Computed values

When CaRh2GaGe(1 0 0) surface (I4mm) (film thickness 10.4 Å) is calculated with PBEsol, the density of states within about 0.2 eV of the Fermi energy is 0.563 states/eV per atom.